Computed values

Crystal	Symmetry	Theory	Remark	ΔH_f [eV atom⁻¹]
Y3Au2	P4/mbm	MACE-MPA-0 (machine-learned potential)	-	-0.71
CsPbBr₂Cl	P4/mmm, #123	r2SCAN+D3(BJ)	doubtful: it includes the strain energy of another functional's geometry	-1.69